Calculated properties

Within SevenNet-0 (machine-learned potential), Hf2IrSi2 (Immm) is found to have an E_f of -1.0 eV atom⁻¹.
CsAlTe2 (C2/c) was studied in r2SCAN meta-GGA, where its E_f equals -1.0 eV atom⁻¹.
Within r2SCAN meta-GGA, Rh3Sc2Ca (P4/mmm) is found to have an E_f of -0.9 eV atom⁻¹.
Within RPA@r²SCAN, hafnium(IV) nitride (C2/m) is found to have an E_f of -1.7 eV atom⁻¹.
Bi2Sr2O7 (Imma) was studied in DFT-LDA (remark: doubtful: it includes the strain energy of another functional's geometry), where its E_f equals -2.1 eV atom⁻¹.
Mg3Pd6Ag2Au (C2/m) was studied in r2SCAN meta-GGA, where its E_f equals -0.5 eV atom⁻¹.
Within DFT (PBEsol), WRuSiGe3 (Cm) is found to have an E_f of -0.1 eV atom⁻¹.
SnAuBaGe2 (I4mm) was studied in DFT (PBEsol), where its E_f equals -0.5 eV atom⁻¹.